1. Ta2CN (space group P4/mmm): PBEsol wavenumber of the lowest-lying optical phonon at the Brillouin zone centre (negative if imaginary) 114.0 cm⁻¹
2. Mg5CuO6 (space group C2/m): SevenNet-0 (machine-learned potential) wavenumber of the lowest-lying optical phonon at the Brillouin zone centre (negative if imaginary) 148.9 cm⁻¹
3. InGaPAs (space group R3m): LDA wavenumber of the lowest-lying optical phonon at the Brillouin zone centre (negative if imaginary) 56.01 cm⁻¹
4. PbIn3 (space group Cmmm): PET-OMAD-S (machine-learned potential) (remark: doubtful) wavenumber of the lowest-lying optical phonon at the Brillouin zone centre (negative if imaginary) 33.44 cm⁻¹
5. SnPbSe2 (space group R-3m): LAK wavenumber of the lowest-lying optical phonon at the Brillouin zone centre (negative if imaginary) -80.85 cm⁻¹
6. InScN2 (space group P4/nmm): PET-OMAD-S (machine-learned potential) wavenumber of the lowest-lying optical phonon at the Brillouin zone centre (negative if imaginary) 112.0 cm⁻¹
7. K3P (tripotassium phosphide) (space group P63/mmc): PBE wavenumber of the lowest-lying optical phonon at the Brillouin zone centre (negative if imaginary) 57.40 cm⁻¹
8. TiSnPb2O6 (space group Fm-3m): PBEsol wavenumber of the lowest-lying optical phonon at the Brillouin zone centre (negative if imaginary) -139.0 cm⁻¹
9. TiSnBa2O6 (space group Fm-3m): PBE wavenumber of the lowest-lying optical phonon at the Brillouin zone centre (negative if imaginary) 115.0 cm⁻¹, orientationally averaged electronic relative permittivity εr,∞ 5.334, orientationally averaged refractive index in the long-wavelength limit 2.309, optical anisotropy Δn (ne − no) 0.000
10. NiLa2SiO6 (space group P4/mmm): MACE-MPA-0 (machine-learned potential) (remark: not the ground state) wavenumber of the lowest-lying optical phonon at the Brillouin zone centre (negative if imaginary) -170.5 cm⁻¹
11. TiZrS2Se2 (space group P3m1), (0001) in-plane biaxial strain of -3%, no out-of-plane cell relaxation: PBE+D3(BJ) wavenumber of the lowest-lying optical phonon at the Brillouin zone centre (negative if imaginary) 41.99 cm⁻¹
12. CaTiO3 (calcium titanium trioxide) (space group P4mm): MACE-MPA-0+D3(BJ) (machine-learned potential) (remark: doubtful: it relaxed to a cell whose proportions differ from the given one's by over 8%) wavenumber of the lowest-lying optical phonon at the Brillouin zone centre (negative if imaginary) 124.9 cm⁻¹
13. Ga2AlP3 (space group P3m1), +2.4% biaxial strain in the (0001) plane: GFN1-xTB (tight binding) wavenumber of the lowest-lying optical phonon at the Brillouin zone centre (negative if imaginary) 46.76 cm⁻¹
14. AlMgPO5 (space group P21/c), strained +3.38% in shear between [010] and [001]: PBEsol wavenumber of the lowest-lying optical phonon at the Brillouin zone centre (negative if imaginary) 81.20 cm⁻¹
15. 1T-SnSe2 (space group P-3m1): LDA wavenumber of the lowest-lying optical phonon at the Brillouin zone centre (negative if imaginary) 127.3 cm⁻¹
16. Pd2AlSi2 (space group P-3m1): MACE-MPA-0 (machine-learned potential) wavenumber of the lowest-lying optical phonon at the Brillouin zone centre (negative if imaginary) 57.12 cm⁻¹
17. Al2PSb (space group R3m), +2% equibiaxial strain in (0001): PBEsol wavenumber of the lowest-lying optical phonon at the Brillouin zone centre (negative if imaginary) 70.74 cm⁻¹
18. zinc-blende gallium(III) antimonide (space group F-43m), uniaxially strained by +2% along [110]: MACE-MPA-0 (machine-learned potential) wavenumber of the lowest-lying optical phonon at the Brillouin zone centre (negative if imaginary) 195.7 cm⁻¹
19. SnSi3Ge4 (space group Amm2), -2% equibiaxial strain in (001): PBE wavenumber of the lowest-lying optical phonon at the Brillouin zone centre (negative if imaginary) 40.52 cm⁻¹
20. Ge3C (space group P3m1): MACE-MPA-0 (machine-learned potential) wavenumber of the lowest-lying optical phonon at the Brillouin zone centre (negative if imaginary) 88.65 cm⁻¹
21. Pb5STe4 (space group I4/mmm): GFN1-xTB (tight binding) wavenumber of the lowest-lying optical phonon at the Brillouin zone centre (negative if imaginary) -182.5 cm⁻¹
22. LiTa3 (space group Pm-3n): PET-OMat-S (machine-learned potential) wavenumber of the lowest-lying optical phonon at the Brillouin zone centre (negative if imaginary) 65.46 cm⁻¹
23. LuB3O6 (space group C2): PBE wavenumber of the lowest-lying optical phonon at the Brillouin zone centre (negative if imaginary) 123.4 cm⁻¹
24. AlAgSSe (space group R3m), -3% equibiaxial strain in (0001): PET-OMAD-S+D3(BJ) (machine-learned potential) wavenumber of the lowest-lying optical phonon at the Brillouin zone centre (negative if imaginary) 38.70 cm⁻¹
25. Ga2TeSe (space group P63mc): PET-MAD-S 1.6+D3(BJ) (machine-learned potential) wavenumber of the lowest-lying optical phonon at the Brillouin zone centre (negative if imaginary) 17.93 cm⁻¹
26. PbGe2SiO8 (space group P3): SevenNet-l3i5 (machine-learned potential) wavenumber of the lowest-lying optical phonon at the Brillouin zone centre (negative if imaginary) -90.58 cm⁻¹
27. half-Heusler BiNiY (space group F-43m), +3% equibiaxial strain in (001): revPBE wavenumber of the lowest-lying optical phonon at the Brillouin zone centre (negative if imaginary) 130.8 cm⁻¹
28. In3PAs2 (space group I-4m2), +3% biaxial strain in the (001) plane, other dimensions held: GFN1-xTB (tight binding) wavenumber of the lowest-lying optical phonon at the Brillouin zone centre (negative if imaginary) 38.65 cm⁻¹
29. ZrMgN2 (space group R-3m): PBEsol wavenumber of the lowest-lying optical phonon at the Brillouin zone centre (negative if imaginary) 169.3 cm⁻¹, orientationally averaged electronic relative permittivity εr,∞ 8.819, orientationally averaged refractive index in the long-wavelength limit 2.970, optical anisotropy Δn (ne − no) -0.461
30. Al3P2As (space group Imm2): PET-OMat-S (machine-learned potential) wavenumber of the lowest-lying optical phonon at the Brillouin zone centre (negative if imaginary) 108.3 cm⁻¹
31. InGaSe2, sheet, +1.6% uniaxial strain in its plane, at right angles to a shortest lattice vector: PET-OMat-S (machine-learned potential) wavenumber of the lowest-lying optical phonon at the Brillouin zone centre (negative if imaginary) 41.98 cm⁻¹
32. ZnCd2F6 (space group P-3m1): PBEsol wavenumber of the lowest-lying optical phonon at the Brillouin zone centre (negative if imaginary) 43.59 cm⁻¹, orientationally averaged electronic relative permittivity εr,∞ 2.900, orientationally averaged refractive index in the long-wavelength limit 1.703, optical anisotropy Δn (ne − no) 0.007